DFT results

compound & space group & system & theory & remark & Fe–C distance to the 4 nearest C neighbors [Å] & radial force constant k_r between Fe and each of its 4 nearest C neighbours [eV/Å²] \\
\hline
carbon & No. 227 & substitutional Fe dopant (FeC), neutral & PBEsol & from a small supercell, whose images affect the defect strongly & 1.73 & 27.8 \\